Computed values

Q: What does HSE06 + SOC give for the interface of InxAl1−xSb (x = 0.625) with InxAl1−xSb (x = 0.9375), strained to In0.625Al0.375Sb (001)?
A: The conduction band discontinuity ΔE_c (positive if higher in In0.9375Al0.0625Sb) is -0.335 eV, the valence band discontinuity ΔE_v (positive if higher in In0.625Al0.375Sb) is -0.197 eV, the theoretical E_g(In0.625Al0.375Sb) is 0.759 eV and the theoretical E_g(In0.9375Al0.0625Sb) is 0.227 eV.

Q: What does r2SCAN give for a MgRh/CdS(10-10) Schottky contact?
A: The γ_int is 0.05 J/m2.

Q: What does HSE06 + SOC give for the interface of AlAs1−xSbx (x = 0.25) with Al0.3125Ga0.6875As0.9375Sb0.0625, strained to AlAs (001)?
A: The conduction band discontinuity ΔE_c (positive if higher in Al0.3125Ga0.6875As0.9375Sb0.0625) is 0.152 eV, the valence band discontinuity ΔE_v (positive if higher in AlAs0.75Sb0.25) is -0.035 eV, the theoretical E_g(AlAs0.75Sb0.25) is 1.430 eV and the theoretical E_g(Al0.3125Ga0.6875As0.9375Sb0.0625) is 1.547 eV.

Task: estimate the r2SCAN+rVV10 with HSE06 band edges result for I41/a BaMoO4(001) on Aem2 Bi2TeO5(100).
Answer: valence band discontinuity ΔE_v (positive if higher in BaMoO4) -1.60 eV and conduction band discontinuity ΔE_c (positive if higher in BaMoO4) 0.84 eV